{"formula": "tetragonal Au2InLu2", "sg": "#127", "xc": "r2SCAN meta-GGA", "Fermi-level density of states g(E_F) in the presence of SOC [per eV per atom]": 0.48}
{"formula": "Ag5InSn", "sg": "C2/c", "xc": "r2SCAN meta-GGA", "Fermi-level density of states g(E_F) in the presence of SOC [per eV per atom]": 0.27}